DFT results

1. β-carborundum, Al_i: HSE06 hybrid DFT Al–C nearest-neighbour bond length for charge +3 1.89 Å, Al–C nearest-neighbour bond length for charge +2 1.89 Å, Al–C nearest-neighbour bond length for charge +1 1.89 Å